r2SCAN gives the V_O–Hᵢ pair in ZrSiO₄ (I4₁/amd, tetragonal) (charge +1, Cs symmetry) (remark: the H fills the vacancy) a bond length r(H–Si) in the defect centre of 1.524 angstrom and a net integrated spin magnetization of 0 μ_B.